DFT results

Calculations on the (0001) surface of Ti2Mo5 [R-3m] (19.1 Å film) with DFT-HSE06 yield a calculated band gap of 0.0 eV. With DFT-HSE06, we obtain for the (010) surface of Y4AlSe2 [Cmcm] (13.2 Å film) a calculated band gap of 0.0 eV. Calculations on the (010) surface of Mn5FeCo6 [Cmmm] (6.0 Å film) with PBEsol+DMFT yield a calculated band gap of 0.0 eV. With HISS, we obtain for the (11-20) surface of HfTa2NbC4 [R3m] (4.8 Å film) a calculated band gap of 0.0 eV.